Computed values

compound	space group	case	functional	remark	result
KPbBi (11$\bar{2}$0) surface	P6$_{3}$mc, #186	film thickness 9.3 Å	LDA	doubtful: it includes the strain energy of another functional's geometry	surface energy 0.36 J m-2
Nb$_{2}$TiVO$_{8}$	Cmmm, #65	-	r²SCAN+D3(BJ)-ATM	doubtful: it includes the strain energy of another functional's geometry	enthalpy of formation -2.94 eV per atom
Zr$_{3}$Ir$_{4}$	R$\bar{3}$, #148	Zn dopant on an Ir site (14-fold site), on 1 of 16 sublattice sites	r2SCAN	-	substitution energy 0.07 eV
V$_{3}$Mo$_{3}$Si$_{2}$	R32, #155	-	r2SCAN	-	volume 13.6 Å^3/atom
Cu$_{8}$In$_{6}$Sn$_{6}$BiSb$_{3}$	Pm, #6	-	r2SCAN	-	enthalpy of formation 0.04 eV per atom
Nb$_{2}$VIr$_{5}$	Amm2, #38	-	LDA	doubtful: it includes the strain energy of another functional's geometry	enthalpy of formation -0.55 eV per atom
HfZrCS	P$\bar{3}$m1, #164	neutral vacant Hf site, 32-atom supercell	optB88-vdW	-	DOS within ~0.4 eV of E$_{F}$ 0.263 states/eV per atom
Sb2Se2Te	R-3m	Lu substituting for Sb, 1 in 14	r²SCAN+D3(BJ)	-	lattice parameter a 4.116 angstrom; average distance from the impurity site to the 6 nearest atoms 2.919 angstrom; change in cell volume per atom 0.473 %
ordered In$_{0.8}$Al$_{0.2}$As$_{0.4}$Sb$_{0.6}$	Imm2, #44	-	PBEsol	-	enthalpy of formation -0.12 eV per atom
CaNiRuGe$_{2}$	I$\bar{4}$m2, #119	neutral N at an interstitial site, 25-atom supercell	HSE06	-	DOS within ~0.4 eV of E$_{F}$ 0.269 states/eV per atom
CoIn$_{8}$ (10$\bar{1}$0) surface	P$\bar{6}$2m, #189	film thickness 6.7 Å	r2SCAN	-	average nearest-neighbour interatomic distance 2.810 angstrom; slab thickness between the outermost nuclei 4.908 angstrom; shortest interatomic distance 2.669 angstrom
Ga3Al3PAs5	P1	neutral As vacancy (site 1 of 5), 24-atom cell, from the pure elements	r2SCAN	-	E$_{f}$ 3.69 eV
Ga$_{6}$NP$_{5}$	C222, #21	neutral native P interstitial, 24-atom supercell, referenced to the pure elements	PBEsol	-	E$_{f}$ 2.60 eV
Cu2MnGeSe4	I-42m	Ag substituting for Cu, 1 in 8	LDA	doubtful: it includes the strain energy of another functional's geometry	substitution energy 0.38 eV
Mg$_{2}$Y$_{3}$Au$_{2}$AgIn (110) surface	Amm2, #38	film thickness 7.7 Å	optPBE-vdW	-	electron work function 3.60 eV
CdZn$_{5}$O$_{6}$	P31m, #157	neutral vacant O site (site 3 of 3), 36-atom supercell	TASK	-	calculated maximum gap around the Fermi energy 2.320 eV; calculated energy separation between the highest filled and lowest empty states 2.320 eV